Simulation summary

r2SCAN+rVV10 run on As2Se3 (amorphous), reaction As-Se + H2 → As-H + H-Se of one molecule with one As-Se bond, scission of a representative 2.42 Å bond, with 3 Se around the attacked arsenic and 2 As subtending 91° at the leaving selenium (remark: this method missed its lab check on reaction energies; a learned potential made the glass; the attacked bond doesn't fully break) finished: Gibbs energy of reaction Δ_rG (25 °C, all partial pressures 1 bar) = 1.43 eV, Gibbs energy of reaction Δ_rG (400 °C, all partial pressures 1 bar) = 1.89 eV, Gibbs energy of reaction Δ_rG (900 °C, all partial pressures 1 bar) = 2.49 eV
r2SCAN+rVV10 run on MgSiO3 (amorphous), reaction Si-O + HBr → Si-Br + H-O of one molecule with one Si-O bond, at a representative 1.73 Å Si–O bond, with the attacked Si coordinated by 4 O, and the leaving O by 2 Si and 1 Mg at 120° and 132° to that bond (remark: this method missed its lab check on reaction energies; a learned potential made the glass; other bonds change too; the search is unsure in glasses with a metal; the molecule falls apart with no barrier) finished: Gibbs energy of reaction Δ_rG (25 °C, all partial pressures 1 bar) = 2.01 eV, Gibbs energy of reaction Δ_rG (400 °C, all partial pressures 1 bar) = 2.62 eV, Gibbs energy of reaction Δ_rG (900 °C, all partial pressures 1 bar) = 3.40 eV
r2SCAN+rVV10 run on amorphous Ga2O3, reaction Ga-O + HCl → Ga-Cl + H-O of one molecule with one Ga-O bond, at one 2.03 Å bond picked for a low transition state, with the attacked Ga bonded to 5 O, and the leaving O to 4 Ga at angles of 92°, 94° and 138° to the bond (remark: this method missed its lab check on reaction energies; a learned potential made the glass; other bonds change too; the search is unsure in glasses with a metal; the molecule splits at another bond first) finished: Gibbs energy of reaction Δ_rG (25 °C, all partial pressures 1 bar) = 0.42 eV, Gibbs energy of reaction Δ_rG (400 °C, all partial pressures 1 bar) = 1.03 eV, Gibbs energy of reaction Δ_rG (900 °C, all partial pressures 1 bar) = 1.83 eV
r2SCAN+rVV10 run on Al2SiO5 (amorphous), reaction Si-O + HCl → Si-Cl + H-O of one molecule with one Si-O bond, at one 1.57 Å bond of the attacked SiO4 unit, selected for low transition-state energy, the leaving O bridging 1 Si and 1 Al at an angle of 134° (remark: this method missed its lab check on reaction energies; a learned potential made the glass; other bonds change too; the search is unsure in glasses with a metal; the attacked bond doesn't fully break; includes a lasting rearrangement of the glass) finished: Gibbs energy of reaction Δ_rG (25 °C, all partial pressures 1 bar) = 0.79 eV, Gibbs energy of reaction Δ_rG (400 °C, all partial pressures 1 bar) = 1.38 eV, Gibbs energy of reaction Δ_rG (900 °C, all partial pressures 1 bar) = 2.15 eV
r2SCAN+rVV10 run on Si4O5N2 (amorphous), reaction Si-O + HBr → Si-Br + H-O of one molecule with one Si-O bond, attack at Si bearing 3 O and 1 N, leaving O 2-fold coordinated by Si with a 94° bond angle, one 1.64 Å bond chosen for low TS and product energies (remark: this method missed its lab check on reaction energies; a learned potential made the glass) finished: Gibbs energy of reaction Δ_rG (25 °C, all partial pressures 1 bar) = 0.13 eV, Gibbs energy of reaction Δ_rG (400 °C, all partial pressures 1 bar) = 0.70 eV, Gibbs energy of reaction Δ_rG (900 °C, all partial pressures 1 bar) = 1.44 eV
r2SCAN+rVV10 run on amorphous Zr2Al2O7, reaction Al-O + HCl → Al-Cl + H-O of one molecule with one Al-O bond, at one 1.83 Å bond picked as typical, with the attacked Al bonded to 4 O, and the leaving O to 3 Al and 1 Zr at angles of 92°, 101° and 110° to the bond (remark: this method missed its lab check on reaction energies; a learned potential made the glass; other bonds change too; the search is unsure in glasses with a metal; the molecule falls apart with no barrier; the attacked bond doesn't fully break; includes a lasting rearrangement of the glass) finished: Gibbs energy of reaction Δ_rG (25 °C, all partial pressures 1 bar) = 2.48 eV, Gibbs energy of reaction Δ_rG (400 °C, all partial pressures 1 bar) = 3.10 eV, Gibbs energy of reaction Δ_rG (900 °C, all partial pressures 1 bar) = 3.90 eV
r2SCAN+rVV10 run on amorphous Y2O3, reaction Y-O + H2 → Y-H + H-O of one molecule with one Y-O bond, at one 2.49 Å bond picked as typical, with the attacked Y bonded to 5 O, and the leaving O to 4 Y at angles of 102°, 114° and 115° to the bond (remark: this method missed its lab check on reaction energies; a learned potential made the glass; other bonds change too; the search is unsure in glasses with a metal; the molecule falls apart with no barrier) finished: Gibbs energy of reaction Δ_rG (25 °C, all partial pressures 1 bar) = 1.33 eV, Gibbs energy of reaction Δ_rG (400 °C, all partial pressures 1 bar) = 1.83 eV, Gibbs energy of reaction Δ_rG (900 °C, all partial pressures 1 bar) = 2.49 eV
r2SCAN+rVV10 run on Hf2Si2O5N2 (amorphous), reaction Hf-O + HBr → Hf-Br + H-O of one molecule with one Hf-O bond, one bond chosen as representative, 1.97 Å long, coordination 4 O + 2 N at the attacked Hf and 2 Hf at the leaving O, angle at that O 132° (remark: this method missed its lab check on reaction energies; a learned potential made the glass; other bonds change too; the search is unsure in glasses with a metal; the molecule falls apart with no barrier; the attacked bond doesn't fully break) finished: Gibbs energy of reaction Δ_rG (25 °C, all partial pressures 1 bar) = 1.52 eV, Gibbs energy of reaction Δ_rG (400 °C, all partial pressures 1 bar) = 2.15 eV, Gibbs energy of reaction Δ_rG (900 °C, all partial pressures 1 bar) = 2.96 eV
r2SCAN+rVV10 run on ZrO2 (amorphous), reaction Zr-O + HBr → Zr-Br + H-O of one molecule with one Zr-O bond, at one representative 2.38 Å Zr–O bond, attacked Zr coordinated by 6 O, leaving O by 4 Zr at 86°, 92° and 92° to that bond (remark: this method missed its lab check on reaction energies; a learned potential made the glass; other bonds change too; the search is unsure in glasses with a metal; the molecule falls apart with no barrier) finished: Gibbs energy of reaction Δ_rG (25 °C, all partial pressures 1 bar) = 2.53 eV, Gibbs energy of reaction Δ_rG (400 °C, all partial pressures 1 bar) = 3.17 eV, Gibbs energy of reaction Δ_rG (900 °C, all partial pressures 1 bar) = 4.01 eV
r2SCAN+rVV10 run on GeSe2 (amorphous), reaction Ge-Se + H2O → Ge-OH + H-Se of one molecule with one Ge-Se bond, one scissile bond of 2.41 Å selected for a low-lying transition state, with 4 Se around the target Ge and 2 Ge around the leaving Se, whose other bond is at 108° to it (remark: this method missed its lab check on reaction energies; a learned potential made the glass) finished: Gibbs energy of reaction Δ_rG (25 °C, all partial pressures 1 bar) = 0.32 eV, Gibbs energy of reaction Δ_rG (400 °C, all partial pressures 1 bar) = 0.90 eV, Gibbs energy of reaction Δ_rG (900 °C, all partial pressures 1 bar) = 1.62 eV
r2SCAN+rVV10 run on OSG network (SiCOH) of composition Si32C16O48H32 whose bridging units are 25% CH2, reaction Si-C + HBr → Si-Br + H-C of one molecule with one Si-C bond, site selected as typical, Si–C distance 1.85 Å, first shell of 2 O and 2 C for the attacked Si, 2 H and 2 Si for the leaving C, Si–C–neighbor angles 110°, 110°, 111° (remark: this method missed its lab check on reaction energies; the glass is a bond-switching model) finished: Gibbs energy of reaction Δ_rG (25 °C, all partial pressures 1 bar) = 0.65 eV, Gibbs energy of reaction Δ_rG (400 °C, all partial pressures 1 bar) = 1.21 eV, Gibbs energy of reaction Δ_rG (900 °C, all partial pressures 1 bar) = 1.94 eV
r2SCAN+rVV10 run on CaMgSi2O6 (amorphous), reaction Ca-O + H2 → Ca-H + H-O of one molecule with one Ca-O bond, at one 2.45 Å bond picked for a low product, with the attacked Ca bonded to 5 O, and the leaving O to 1 Si, 1 Mg and 1 Ca at angles of 98° and 137° to the bond (remark: this method missed its lab check on reaction energies; a learned potential made the glass; other bonds change too; the search is unsure in glasses with a metal) finished: Gibbs energy of reaction Δ_rG (25 °C, all partial pressures 1 bar) = 1.22 eV, Gibbs energy of reaction Δ_rG (400 °C, all partial pressures 1 bar) = 1.72 eV, Gibbs energy of reaction Δ_rG (900 °C, all partial pressures 1 bar) = 2.39 eV